Calculated properties

Q: What does HSE give for a (100)-oriented surface of tetragonal GaAl2P2Sb in No. 119 (thickness t = 8.0 Å) (remark: doubtful: it includes the strain energy of another functional's geometry)?
A: The surface energy is 0.71 J/m².

Task: estimate the GGA-PBEsol result for a (010)-oriented surface of monoclinic Mg2HgSe3 in No. 9 (thickness t = 12.7 Å).
Answer: surface energy 0.35 J/m²

Task: estimate the r2SCAN+SOC result for a (100)-oriented surface of orthorhombic LaAuZn2Si in No. 44 (thickness t = 12.7 Å) (remark: doubtful: it includes the strain energy of another functional's geometry).
Answer: surface energy 1.25 J/m²

Q: What does r²SCAN give for a (10-10)-oriented surface of hexagonal Ta2AgAl3 in No. 194 (thickness t = 4.5 Å)?
A: The surface energy is 2.23 J/m².

Task: estimate the r²SCAN result for a (010)-oriented surface of monoclinic Hg2Zn3Se3Te2 in No. 8 (thickness t = 8.5 Å).
Answer: surface energy 0.24 J/m²

Task: estimate the LDA result for a (10-11)-oriented surface of hexagonal LaC8 in No. 191 (thickness t = 12.7 Å) (remark: doubtful: it includes the strain energy of another functional's geometry).
Answer: surface energy 1.77 J/m²

Q: What does PET-OMat-S (machine-learned potential) give for a (010)-oriented surface of orthorhombic V3W3Cr2 in No. 71 (thickness t = 4.3 Å)?
A: The surface energy is 2.88 J/m².

Task: estimate the HSE result for the (10-10) surface of Ta2Mn3Si in P63/mmc (12.5 Å film) (remark: doubtful: it includes the strain energy of another functional's geometry).
Answer: surface energy 2.56 J/m²

Task: estimate the GGA-PBEsol result for a (100)-oriented surface of tetragonal HfCoSi in No. 139 (thickness t = 9.2 Å).
Answer: surface energy 2.71 J/m²

Q: What does r2SCAN+SOC give for a (101)-oriented surface of tetragonal LaY4Ag in No. 123 (thickness t = 10.4 Å)?
A: The surface energy is 1.08 J/m².

Task: estimate the GGA-PBEsol result for the (10-11) surface of IrPt in R-3m (9.5 Å film).
Answer: surface energy 2.43 J/m²

Task: estimate the SG4 result for a (100)-oriented surface of tetragonal HfAg3 in No. 129 (thickness t = 9.6 Å) (remark: doubtful: it includes the strain energy of another functional's geometry).
Answer: surface energy 1.56 J/m²

Q: What does r2SCAN+SOC give for a (110)-oriented surface of orthorhombic NbW in No. 38 (thickness t = 8.3 Å) (remark: doubtful: it includes the strain energy of another functional's geometry)?
A: The surface energy is 3.23 J/m².

Q: What does GGA-PBEsol give for a (11-20)-oriented surface of hexagonal PdNi5 in No. 187 (thickness t = 5.1 Å)?
A: The surface energy is 2.32 J/m².

Q: What does HSE give for a (110)-oriented surface of orthorhombic RbPS3 in No. 71 (thickness t = 10.7 Å)?
A: The surface energy is 0.06 J/m².

Task: estimate the SG4 result for a (10-10)-oriented surface of hexagonal Ti3Nb3GeSi2 in No. 189 (thickness t = 5.9 Å) (remark: doubtful: it includes the strain energy of another functional's geometry).
Answer: surface energy 2.89 J/m²

Q: What does LDA give for a (110)-oriented surface of monoclinic hafnium oxide in No. 14 (thickness t = 7.2 Å) (remark: doubtful: it includes the strain energy of another functional's geometry)?
A: The surface energy is 1.63 J/m².

Q: What does LDA give for a (001)-oriented surface of tetragonal LaVO4 (lanthanum vanadate) in No. 88 (thickness t = 8.9 Å) (remark: doubtful: it includes the strain energy of another functional's geometry)?
A: The surface energy is 0.83 J/m².

Q: What does r2SCAN+D3(BJ) give for a (100)-oriented surface of tetragonal Sr2Cu in No. 139 (thickness t = 9.5 Å)?
A: The surface energy is 0.76 J/m².

Task: estimate the PET-MAD-S 1.6 (machine-learned potential) result for a (110)-oriented surface of monoclinic VPt4Pd2 in No. 12 (thickness t = 3.5 Å).
Answer: surface energy 1.99 J/m²

Q: What does PET-MAD-S 1.6 (machine-learned potential) give for the (010) surface of La2IrPd in P21/m (6.5 Å film)?
A: The surface energy is 1.13 J/m².

Task: estimate the MACE-MPA-0 (machine-learned potential) result for a (100)-oriented surface of tetragonal FeRh2Ge in No. 139 (thickness t = 5.9 Å).
Answer: surface energy 1.68 J/m²

Task: estimate the r2SCAN+D3(BJ) result for the (010) surface of Sr5CaO6 in C2/m (10.8 Å film).
Answer: surface energy 1.44 J/m²

Task: estimate the r2SCAN+rVV10 result for the (100) surface of NaCoF3 in Pnma (11.2 Å film) (remark: not the ground state; doubtful: it includes the strain energy of another functional's geometry).
Answer: surface energy 0.76 J/m²

Task: estimate the GGA-PBEsol result for a (100)-oriented surface of tetragonal ZrFeNiSi2 in No. 119 (thickness t = 3.7 Å).
Answer: surface energy 2.45 J/m²

Q: What does LDA give for a (110)-oriented surface of triclinic KHSeO3 (potassium hydrogen selenite) in No. 2 (thickness t = 10.0 Å)?
A: The surface energy is 0.36 J/m².

Task: estimate the HSE result for the (101) surface of NbSiSb in P4/nmm (13.3 Å film) (remark: doubtful: it includes the strain energy of another functional's geometry).
Answer: surface energy 1.83 J/m²

Task: estimate the r²SCAN result for a (10-10)-oriented surface of hexagonal BaPd2Ga in No. 194 (thickness t = 7.6 Å).
Answer: surface energy 1.08 J/m²

Task: estimate the PET-MAD-S 1.6 (machine-learned potential) result for a (001)-oriented surface of orthorhombic Zr2TaGe6 in No. 21 (thickness t = 20.8 Å).
Answer: surface energy 1.45 J/m²

Task: estimate the vdW-DF2 result for a (110)-oriented surface of monoclinic Nb2V2C3 in No. 12 (thickness t = 8.7 Å) (remark: doubtful: it includes the strain energy of another functional's geometry).
Answer: surface energy 2.51 J/m²

Q: What does GGA-PBEsol give for a (100)-oriented surface of tetragonal BiTeS2O in No. 129 (thickness t = 11.8 Å)?
A: The surface energy is 0.45 J/m².

Q: What does GGA-PBEsol give for a (100)-oriented surface of orthorhombic Au3SbBi2 in No. 63 (thickness t = 6.8 Å)?
A: The surface energy is 0.60 J/m².